First-principles data

Lu2MoTc3 (space group No. 194) / RPBE / H adsorption energy (RPBE): -0.68 eV
Ti8Rh7Al15 (space group No. 44) / RPBE / H adsorption energy (RPBE): -0.94 eV / ΔE_ads(OH) at the RPBE level: -1.898 eV / ΔE(*H) − ΔE(*OH) (GGA-RPBE): 0.96 eV
GdIr3B2 (space group P6/mmm), (11-21) surface / RPBE / H adsorption energy (RPBE): -0.72 eV / ΔE_ads(CH3) at the RPBE level: 0.27 eV / ΔE(*H) − ΔE(*CH3) (GGA-RPBE): -0.99 eV
NdCu2Zn9 (space group I41/amd), (210) surface / RPBE / H adsorption energy (RPBE): -0.291 eV / ΔE_ads(CO) at the RPBE level: -0.99 eV / ΔE(*H) − ΔE(*CO) (GGA-RPBE): 0.70 eV
Ca2AgAu2 (space group Immm), (112) surface / RPBE / H adsorption energy (RPBE): -0.03 eV
Cr (space group No. 229), (110)-oriented surface, slab: large / RPBE / H adsorption energy (RPBE): -0.74 eV / ΔE_ads(CH3) at the RPBE level: 0.10 eV / ΔE(*H) − ΔE(*CH3) (GGA-RPBE): -0.84 eV
Nb2Ga3 (space group No. 43), (101)-oriented surface / RPBE / H adsorption energy (RPBE): -0.48 eV / N adsorption energy (RPBE): -1.38 eV / RPBE adsorption energy of H relative to that of N: 0.901 eV
Co2CrGa Heusler alloy, (110)-oriented surface, slab: large / RPBE / H adsorption energy (RPBE): -0.643 eV
Cd5Te4Se (space group No. 156), (11-20)-oriented surface / RPBE (remark: relaxed again to a volume 10% larger than its try's) / H adsorption energy (RPBE): 1.34 eV
L12 FePd3 (space group Pm-3m), (111) surface / RPBE / H adsorption energy (RPBE): -0.31 eV / N adsorption energy (RPBE): 0.80 eV / RPBE adsorption energy of H relative to that of N: -1.107 eV
Ti3Se4 (space group No. 176), (10-10)-oriented surface, slab: large / RPBE / H adsorption energy (RPBE): -1.17 eV
Ti3Nb2C4 (space group No. 12), (31-2)-oriented surface / RPBE / H adsorption energy (RPBE): -0.85 eV
Li7Mg6 (space group R-3m), (11-20) surface / RPBE / H adsorption energy (RPBE): -0.52 eV
SmCo4Sn6 (space group I-42m), (001) surface / RPBE / H adsorption energy (RPBE): -0.52 eV / ΔE_ads(OH) at the RPBE level: -0.54 eV / ΔE(*H) − ΔE(*OH) (GGA-RPBE): 0.02 eV
NiPd2Te2 (space group Ibam), (100) surface, slab: large / RPBE / H adsorption energy (RPBE): -0.55 eV / ΔE_ads(OOH) at the RPBE level: 2.77 eV / ΔE(*H) − ΔE(*OOH) (GGA-RPBE): -3.32 eV
GdFeNi4 (space group No. 187), (10-10)-oriented surface / RPBE / H adsorption energy (RPBE): -0.65 eV / O adsorption energy (RPBE): -1.76 eV / RPBE adsorption energy of H relative to that of O: 1.11 eV